First-principles data

crystal & space group & case & method & result \\
\hline
Cd3Si8C8 & P3m1 & wavelength: 450, thickness: 10 & DFT (r2SCAN) & color coordinate b* 42; C* (CIE L*C*h) 43; solar absorption efficiency of a flat surface 46 %; visible light transmittance of a film 10 nm thick 59 %; energy width of the hyperbolic regime 0.35 eV; 450 nm reflectivity contrast between light polarizations 5 points \\
orthorhombic ScZr$_{3}$Ni$_{2}$ & Fmm2, No. 42 & wavelength: 633, thickness: 10 & DFT-PBEsol & color coordinate b* 4; C* (CIE L*C*h) 4; solar absorption efficiency of a flat surface 34 %; visible light transmittance of a film 10 nm thick 21 %; energy width of the hyperbolic regime 0.00 eV; 633 nm reflectivity contrast between light polarizations 9 points \\
hexagonal BaMg$_{3}$In$_{2}$ & P6/mmm, No. 191 & wavelength: 250, thickness: 10 & DFT-PBEsol & color coordinate b* -4; C* (CIE L*C*h) 4; solar absorption efficiency of a flat surface 31 %; visible light transmittance of a film 10 nm thick 24 %; energy width of the hyperbolic regime 0.00 eV; 250 nm reflectivity contrast between light polarizations 2 points \\
cubic NaPtSb & F$\bar{4}$3m, No. 216 & wavelength: 633, thickness: 10 & DFT-PBEsol & color coordinate b* 29; C* (CIE L*C*h) 31; solar absorption efficiency of a flat surface 31 %; visible light transmittance of a film 10 nm thick 64 %; energy width of the hyperbolic regime 0.00 eV; 633 nm reflectivity contrast between light polarizations 0 points \\
tetragonal Au$_{2}$Zn$_{2}$Sb & I4/mmm, No. 139 & wavelength: 633, thickness: 10 & DFT-PBEsol & color coordinate b* 2; C* (CIE L*C*h) 2; solar absorption efficiency of a flat surface 28 %; visible light transmittance of a film 10 nm thick 18 %; energy width of the hyperbolic regime 0.00 eV; 633 nm reflectivity contrast between light polarizations 15 points \\
rhombohedral ScTiN$_{2}$ & R$\bar{3}$m, No. 166 & wavelength: 555, thickness: 200 & DFT-PBEsol & color coordinate b* 2; C* (CIE L*C*h) 7; solar absorption efficiency of a flat surface 47 %; visible light transmittance of a film 200 nm thick 1 %; energy width of the hyperbolic regime 0.00 eV; 555 nm reflectivity contrast between light polarizations 2 points \\
trigonal Nb$_{9}$C$_{8}$ & P$\bar{3}$1m, No. 162 & wavelength: 633, thickness: 10 & DFT-PBEsol & color coordinate b* 10; C* (CIE L*C*h) 10; solar absorption efficiency of a flat surface 38 %; visible light transmittance of a film 10 nm thick 26 %; energy width of the hyperbolic regime 0.00 eV; 633 nm reflectivity contrast between light polarizations 2 points \\
hexagonal BaCd$_{5}$ & P6/mmm, No. 191 & wavelength: 250, thickness: 10 & DFT-PBEsol & color coordinate b* 1; C* (CIE L*C*h) 2; solar absorption efficiency of a flat surface 31 %; visible light transmittance of a film 10 nm thick 19 %; energy width of the hyperbolic regime 0.00 eV; 250 nm reflectivity contrast between light polarizations 3 points \\
Ba3N4 & C2 & wavelength: 633, thickness: 10 & DFT (r2SCAN) & color coordinate b* 17; C* (CIE L*C*h) 17; solar absorption efficiency of a flat surface 48 %; visible light transmittance of a film 10 nm thick 71 %; energy width of the hyperbolic regime 1.37 eV; 633 nm reflectivity contrast between light polarizations 45 points \\
Hf4ZnSi & P4/mcc & wavelength: 1064, thickness: 10 & DFT (r2SCAN) & color coordinate b* 4; C* (CIE L*C*h) 4; solar absorption efficiency of a flat surface 42 %; visible light transmittance of a film 10 nm thick 25 %; energy width of the hyperbolic regime 0.00 eV; 1064 nm reflectivity contrast between light polarizations 11 points \\
monoclinic Sc$_{2}$Zr$_{3}$S$_{7}$ & C2/m, No. 12 & wavelength: 633, thickness: 200 & DFT-PBEsol & color coordinate b* 0.00; C* (CIE L*C*h) 8; solar absorption efficiency of a flat surface 56 %; visible light transmittance of a film 200 nm thick 0.0 %; energy width of the hyperbolic regime 0.67 eV; 633 nm reflectivity contrast between light polarizations 24 points \\
hexagonal Cs$_{3}$PtAu$_{2}$ & P6$_{3}$/mmc, No. 194 & wavelength: 1064, thickness: 10 & DFT-PBEsol & color coordinate b* 0.00; C* (CIE L*C*h) 7; solar absorption efficiency of a flat surface 64 %; visible light transmittance of a film 10 nm thick 70 %; energy width of the hyperbolic regime 1.57 eV; 1064 nm reflectivity contrast between light polarizations 58 points \\
cubic HfB$_{12}$ & Fm$\bar{3}$m, No. 225 & wavelength: 633, thickness: 10 & DFT (r2SCAN) & color coordinate b* -10; C* (CIE L*C*h) 22; solar absorption efficiency of a flat surface 40 %; visible light transmittance of a 10 nm thick film 68 %; energy width of the hyperbolic regime 0.00 eV \\
cubic ScIr$_{2}$Al & Fm$\bar{3}$m, No. 225 & wavelength: 633, thickness: 10 & DFT-PBEsol & color coordinate b* 27; C* (CIE L*C*h) 27; solar absorption efficiency of a flat surface 43 %; visible light transmittance of a film 10 nm thick 30 %; energy width of the hyperbolic regime 0.00 eV; 633 nm reflectivity contrast between light polarizations 0 points \\
orthorhombic Li$_{2}$Pt$_{2}$ZnGe$_{2}$ & Pmm2, No. 25 & wavelength: 633, thickness: 10 & DFT-PBEsol & color coordinate b* 33; C* (CIE L*C*h) 34; solar absorption efficiency of a flat surface 27 %; visible light transmittance of a film 10 nm thick 57 %; energy width of the hyperbolic regime 0.00 eV; 633 nm reflectivity contrast between light polarizations 4 points \\
LiCa2CuSb4 & P-4m2 & wavelength: 633, thickness: 10 & DFT-PBEsol & color coordinate b* 27; C* (CIE L*C*h) 28; solar absorption efficiency of a flat surface 35 %; visible light transmittance of a film 10 nm thick 66 %; energy width of the hyperbolic regime 0.02 eV; 633 nm reflectivity contrast between light polarizations 47 points \\
tetragonal Sc$_{2}$PtAu & P4/mmm, No. 123 & wavelength: 633, thickness: 10 & DFT-PBEsol & color coordinate b* 26; C* (CIE L*C*h) 29; solar absorption efficiency of a flat surface 39 %; visible light transmittance of a film 10 nm thick 61 %; energy width of the hyperbolic regime 0.00 eV; 633 nm reflectivity contrast between light polarizations 1 points \\
orthorhombic InSn$_{4}$ & Cmmm, No. 65 & wavelength: 532, thickness: 10 & DFT-PBEsol & color coordinate b* -2; C* (CIE L*C*h) 2; solar absorption efficiency of a flat surface 13 %; visible light transmittance of a film 10 nm thick 12 %; energy width of the hyperbolic regime 0.00 eV; 532 nm reflectivity contrast between light polarizations 5 points \\
trigonal BaMg$_{2}$NiH$_{8}$ & P$\bar{3}$m1, No. 164 & wavelength: 633, thickness: 10 & DFT-PBEsol & color coordinate b* 16; C* (CIE L*C*h) 16; solar absorption efficiency of a flat surface 58 %; visible light transmittance of a film 10 nm thick 64 %; energy width of the hyperbolic regime 0.78 eV; 633 nm reflectivity contrast between light polarizations 44 points \\
Sr2Pt & Fm-3m & wavelength: 633, thickness: 10 & DFT-PBEsol & color coordinate b* 38; C* (CIE L*C*h) 40; solar absorption efficiency of a flat surface 44 %; visible light transmittance of a 10 nm thick film 48 %; energy width of the hyperbolic regime 0.00 eV \\
Ti3O5F & P4/mmm & wavelength: 633, thickness: 10 & DFT-PBEsol & color coordinate b* -14; C* (CIE L*C*h) 14; solar absorption efficiency of a flat surface 59 %; visible light transmittance of a film 10 nm thick 90 %; energy width of the hyperbolic regime 1.42 eV; 633 nm reflectivity contrast between light polarizations 27 points \\
cubic CaMgPb$_{2}$ & Fm$\bar{3}$m, No. 225 & wavelength: 555, thickness: 10 & DFT-PBEsol & color coordinate b* 9; C* (CIE L*C*h) 15; solar absorption efficiency of a flat surface 24 %; visible light transmittance of a film 10 nm thick 46 %; energy width of the hyperbolic regime 0.00 eV; 555 nm reflectivity contrast between light polarizations 0 points \\
rhombohedral ordered Mg$_{1.5}$Cd$_{1.5}$Ag$_{6}$Al & R32, No. 155 & wavelength: 633, thickness: 10 & DFT-PBEsol & color coordinate b* 1; C* (CIE L*C*h) 1; solar absorption efficiency of a flat surface 23 %; visible light transmittance of a film 10 nm thick 21 %; energy width of the hyperbolic regime 0.00 eV; 633 nm reflectivity contrast between light polarizations 2 points \\
tetragonal BaPdAl$_{3}$ & I4mm, No. 107 & wavelength: 633, thickness: 10 & DFT-PBEsol & color coordinate b* 5; C* (CIE L*C*h) 5; solar absorption efficiency of a flat surface 35 %; visible light transmittance of a film 10 nm thick 32 %; energy width of the hyperbolic regime 0.00 eV; 633 nm reflectivity contrast between light polarizations 18 points \\